When the (100) Zn3CuSr surface (space group No. 63) (12.0 Å film) is calculated with HSEsol, the density of states within about 0.2 eV of the Fermi level is 0.522 states/eV per atom.
When Fe2CuInSe4 (space group No. 121) is calculated with r2SCAN, the largest spin moment on one atom is 3.337 μB.
We ran PBEsol+SOC on the (10-10) AlNiGd surface (space group No. 189) (5.9 Å film) and found that its magnetic moment is 2.38 μB/atom.
When the (010) GaAuS2 surface (space group No. 9) (16.8 Å film) is calculated with HISS, the ionization potential is 6.72 eV.